Calculated properties

When the reaction Mo(CO)6 → Mo(CO)5* + CO at a full inhibitor layer of HCOOH (bound by HCOOH + OH* → CHO2* + H2O; 4.1 per nm²) on a-SiO2 with an OH site density of 4.1 sites/nm² (lateral cell area: 1.45 nm²) is calculated with ωB97M-V//r²SCAN+rVV10 (remark: not checked against measurements; an unconfirmed saddle; one patch of a glass that a learned potential made; the slab has a lower form), the apparent barrier (transition state vs. separated reactants) is 0.75 eV, the reaction barrier from the adsorbed state is 1.33 eV and the change in transition-state energy due to the inhibitor (inhibited − uninhibited, most favorable site on each) is 0.54 eV.